- CaMgZn in Cmcm: DFT-r2SCAN d$_{NN}$(Mg–Zn) 2.87 Å, d$_{NN}$(Ca–Zn) 3.20 Å
- LaHfZn$_{17}$ in R3m: DFT-r2SCAN magnitude of C$_{Q}$(Hf) 207 MHz, highest-frequency Hf NQR line 44.4 MHz